Calculated properties

rhombohedral LiFeHfTiO$_6$ (space group R3, rhombohedral) / hybrid DFT (HSE06) / ΔE$_f$: -2.77 eV atom⁻¹
cubic ordered V$_3$Te$_{0.5}$Se$_{0.5}$ (space group Pm$\bar{3}$, cubic) / AM05 / ΔE$_f$: -0.25 eV atom⁻¹
Sc2Co2Si (space group Immm) / hybrid DFT (HSE06) (remark: doubtful: it includes the strain energy of another functional's geometry) / ΔE$_f$: -0.36 eV atom⁻¹
Bi6MoO12 (space group R-3) / rSCAN (remark: doubtful: it includes the strain energy of another functional's geometry) / ΔE$_f$: -1.54 eV atom⁻¹